We ran HSE06 ΔSCF on r2SCAN+rVV10 geometries on a surface O atom (bonded to Si, and to Si of the adsorbate; 0.3 Å below the adsorbate-free surface's top heavy atom) beside the adsorbed product of the step O-SiMe3* + O3 → O-SiMe2(OOOMe)* (earlier: SiMe3(NMe2) binds at O-H and loses NMe2 as HNMe2) on (101)-oriented α-cristobalite SiO2 with a single-silanol surface concentration of 4.9 × 10¹⁴ cm⁻² (coverage 0.61 per nm²) (remark: its lab check passed, but had no case like this; the product may have lower forms) and found that its core-level O 1s binding energy (from the vacuum level of the adsorbate-free surface, calibrated to one measured line) is 537.83 eV and its core-level O 1s binding-energy shift (relative to the substrate's own line) is -0.12 eV.